Compound, Symmetry, Theory, Remark, Pugh's ratio B/G, Longitudinal wave velocity [km/s], Shear wave velocity [km/s], Average acoustic velocity [km/s], Θ_D [K], Minimum phonon thermal conductivity [W m-1 K-1]
Y4IrAg3 intermetallic, R-3m, DFT (r2SCAN), "metallic, and in good metals electrons carry most of the heat", 2.74, 3.97, 1.96, 2.20, 232, 0.55
SrGeIrO6, P-31c, DFT (r2SCAN), -, 2.23, 5.39, 2.85, 3.19, 399, 1.1
Pr4NS3Cl3, P63mc, DFT (r2SCAN), -, 2.79, 4.32, 2.13, 2.39, 246, 0.57
lanthanum zinc oxide La5Zn2O2, Ima2, r²SCAN+rVV10, "metallic, and in good metals electrons carry most of the heat", 3.28, 3.69, 1.72, 1.93, 194, 0.45
cadmium beryllium oxide CdBeO2, Pna21, DFT (r2SCAN), -, 2.50, 6.26, 3.20, 3.58, 487, 1.5
Mg3NP, Pnma, DFT (r2SCAN), -, 1.27, 8.51, 5.28, 5.82, 712, 1.8
BaIr2In3 intermetallic, Cmcm, DFT (r2SCAN), "metallic, and in good metals electrons carry most of the heat", 3.72, 3.29, 1.46, 1.65, 171, 0.42
calcium yttrium gold selenide CaYAuSe3, P21/m, DFT (r2SCAN), -, 2.35, 3.58, 1.86, 2.09, 213, 0.48
AsBiC2Ti4, P-6m2, DFT (r2SCAN), "metallic, and in good metals electrons carry most of the heat", 1.76, 5.99, 3.40, 3.78, 461, 1.2
Zr6CoSn2 intermetallic, P-62m, DFT (r2SCAN), "metallic, and in good metals electrons carry most of the heat", 1.94, 5.18, 2.87, 3.19, 342, 0.79
calcium magnesium nitride Ca6Mg2N, Fm-3m, DFT (r2SCAN), "metallic, and in good metals electrons carry most of the heat", 1.90, 5.13, 2.85, 3.17, 303, 0.62
barium silver silicide BaAg3Si2, C2/m, DFT (r2SCAN), "metallic, and in good metals electrons carry most of the heat", 2.39, 3.97, 2.06, 2.30, 247, 0.58
C16H12NiO12, P-1, r²SCAN+rVV10, -, 2.11, 4.97, 2.68, 2.99, 430, 1.3
Zr6Al7 intermetallic, R-3m, DFT (r2SCAN), "metallic, and in good metals electrons carry most of the heat", 1.28, 6.86, 4.24, 4.67, 524, 1.2
AgGeRhS4, Imma, DFT (r2SCAN), -, 2.42, 5.35, 2.76, 3.09, 346, 0.86
Zr8FeRh3 intermetallic, C222, DFT (r2SCAN), "metallic, and in good metals electrons carry most of the heat", 8.64, 4.26, 1.35, 1.54, 170, 0.53
Al2FeNiRh2Ti2, P-4m2, DFT (r2SCAN), "metallic, and in good metals electrons carry most of the heat", 3.03, 6.01, 2.88, 3.24, 407, 1.2
ScZnAl2 intermetallic, Ama2, DFT (r2SCAN), "metallic, and in good metals electrons carry most of the heat", 1.60, 6.36, 3.71, 4.11, 478, 1.2
PSSb2Y4, P2/m, r²SCAN+rVV10, "metallic, and in good metals electrons carry most of the heat", 1.53, 5.22, 3.09, 3.42, 346, 0.73
CaY2Cu3 intermetallic, P4/mmm, DFT (r2SCAN), "metallic, and in good metals electrons carry most of the heat", 1.92, 4.36, 2.42, 2.69, 289, 0.67
Ca3NiAg intermetallic, P21/m, DFT (r2SCAN), "metallic, and in good metals electrons carry most of the heat", 2.49, 3.84, 1.96, 2.20, 218, 0.48
Fe3GeTe2, P63/mmc, r²SCAN+rVV10, "metallic, and in good metals electrons carry most of the heat", 2.24, 3.42, 1.81, 2.02, 224, 0.54
Hf2VAl intermetallic, P4/mmm, DFT (r2SCAN), "metallic, and in good metals electrons carry most of the heat", 2.01, 4.57, 2.50, 2.79, 313, 0.76
MnNi2AuN, P4/mmm, DFT (r2SCAN), "metallic, and in good metals electrons carry most of the heat", 2.47, 5.23, 2.68, 3.01, 395, 1.2
Ba5Ag2Zn intermetallic, I4/mcm, DFT (r2SCAN), "metallic, and in good metals electrons carry most of the heat", 2.75, 2.30, 1.14, 1.28, 110, 0.21
La2CuPN, P21/m, DFT (r2SCAN), "metallic, and in good metals electrons carry most of the heat", 1.95, 5.07, 2.79, 3.11, 341, 0.80
Zr2VMn3, R-3m, DFT (r2SCAN), "metallic, and in good metals electrons carry most of the heat", 1.31, 5.16, 3.17, 3.50, 408, 0.98
Zr7Ni10, Cmce, DFT (r2SCAN), "metallic, and in good metals electrons carry most of the heat", 3.71, 5.20, 2.32, 2.61, 315, 0.90
BeS, P42/mnm, DFT (r2SCAN), -, 1.81, 8.31, 4.68, 5.21, 628, 1.6
Mg4Rh3Pt, I4/mmm, DFT (r2SCAN), "metallic, and in good metals electrons carry most of the heat", 1.95, 5.13, 2.83, 3.16, 382, 0.99
yttrium nickel rhodium germanide Y2Ni4RhGe3, P-4m2, DFT (r2SCAN), "metallic, and in good metals electrons carry most of the heat", 3.71, 5.00, 2.23, 2.51, 299, 0.84
scandium cobalt indium boride Sc2Co5InB2, P4/mbm, DFT (r2SCAN), "metallic, and in good metals electrons carry most of the heat", 1.62, 6.50, 3.78, 4.20, 549, 1.5